Simulation summary

vacancy-ordered double perovskite Rb2SnCl6 by AM05 -> Poisson's ratio (Voigt–Reuss–Hill average) 0.271, longitudinal sound velocity vl (polycrystalline) 2.325 km s⁻¹, polycrystalline transverse sound velocity 1.304 km s⁻¹, elastic-constant Debye temperature TD 137.1 K
SrPbO3 (space group Pm-3m) by GGA-PBEsol -> Poisson's ratio (Voigt–Reuss–Hill average) 0.280, longitudinal sound velocity vl (polycrystalline) 5.207 km s⁻¹, polycrystalline transverse sound velocity 2.879 km s⁻¹, elastic-constant Debye temperature TD 385.8 K
cubic ordered W0.0625Mo0.9375 (space group Pm-3m) by HSE -> Poisson's ratio (Voigt–Reuss–Hill average) 0.294, longitudinal sound velocity vl (polycrystalline) 6.654 km s⁻¹, polycrystalline transverse sound velocity 3.595 km s⁻¹, elastic-constant Debye temperature TD 479.9 K
antiperovskite Sc3InN (space group Pm-3m) by r²SCAN -> Poisson's ratio (Voigt–Reuss–Hill average) 0.187, longitudinal sound velocity vl (polycrystalline) 6.852 km s⁻¹, polycrystalline transverse sound velocity 4.249 km s⁻¹, elastic-constant Debye temperature TD 535.4 K
cubic Ag3Cd (space group Pm-3m), at the lattice parameters of Ag3In by GGA-PBEsol -> Poisson's ratio (Voigt–Reuss–Hill average) 0.363, longitudinal sound velocity vl (polycrystalline) 3.611 km s⁻¹, polycrystalline transverse sound velocity 1.676 km s⁻¹, elastic-constant Debye temperature TD 215.5 K
cubic Hf4S (space group Pm-3m) by r²SCAN -> Poisson's ratio (Voigt–Reuss–Hill average) 0.258, longitudinal sound velocity vl (polycrystalline) 4.582 km s⁻¹, polycrystalline transverse sound velocity 2.618 km s⁻¹, elastic-constant Debye temperature TD 310.9 K
LuCuO3 (space group Pm-3m), on the lattice of LaCuO3 by GGA-PBEsol -> Poisson's ratio (Voigt–Reuss–Hill average) 0.301, longitudinal sound velocity vl (polycrystalline) 5.148 km s⁻¹, polycrystalline transverse sound velocity 2.748 km s⁻¹, elastic-constant Debye temperature TD 409.0 K
Cs2LiSbCl6 (space group Fm-3m) by HSE -> Poisson's ratio (Voigt–Reuss–Hill average) 0.287, longitudinal sound velocity vl (polycrystalline) 3.090 km s⁻¹, polycrystalline transverse sound velocity 1.689 km s⁻¹, elastic-constant Debye temperature TD 181.4 K
hexagonal CaPt3Si2 (space group P6/mmm) by r²SCAN -> Poisson's ratio (Voigt–Reuss–Hill average) 0.340, longitudinal sound velocity vl (polycrystalline) 4.665 km s⁻¹, polycrystalline transverse sound velocity 2.296 km s⁻¹, elastic-constant Debye temperature TD 298.6 K
Sn3P4 (space group P-43m), on the lattice of Ge3P4 by r²SCAN -> Poisson's ratio (Voigt–Reuss–Hill average) 0.294, longitudinal sound velocity vl (polycrystalline) 5.153 km s⁻¹, polycrystalline transverse sound velocity 2.785 km s⁻¹, elastic-constant Debye temperature TD 339.0 K
cubic Ni2AgPb (space group Fm-3m) by r²SCAN -> Poisson's ratio (Voigt–Reuss–Hill average) 0.399
cubic TaRuFeAl (space group F-43m) by N12 -> Poisson's ratio (Voigt–Reuss–Hill average) 0.251, longitudinal sound velocity vl (polycrystalline) 6.307 km s⁻¹, polycrystalline transverse sound velocity 3.635 km s⁻¹, elastic-constant Debye temperature TD 505.0 K
cubic CsGaCl3 (space group Pm-3m), initial structure: P1 by SevenNet-0 (machine-learned potential) -> Poisson's ratio (Voigt–Reuss–Hill average) 0.283, longitudinal sound velocity vl (polycrystalline) 3.544 km s⁻¹, polycrystalline transverse sound velocity 1.950 km s⁻¹, elastic-constant Debye temperature TD 212.0 K
tetragonal FePd2Ga (space group P4/mmm) by GGA-PBEsol -> Poisson's ratio (Voigt–Reuss–Hill average) 0.357, longitudinal sound velocity vl (polycrystalline) 5.005 km s⁻¹, polycrystalline transverse sound velocity 2.361 km s⁻¹, elastic-constant Debye temperature TD 330.1 K
tetragonal Cs3Cu2I (space group P4/mmm), at the lattice parameters of Cs3Au2I by DFT-LDA -> Poisson's ratio (Voigt–Reuss–Hill average) 0.291, longitudinal sound velocity vl (polycrystalline) 2.367 km s⁻¹, polycrystalline transverse sound velocity 1.285 km s⁻¹, elastic-constant Debye temperature TD 129.6 K
cubic SiF4 (space group I-43m) by vdW-DF2 -> Poisson's ratio (Voigt–Reuss–Hill average) 0.317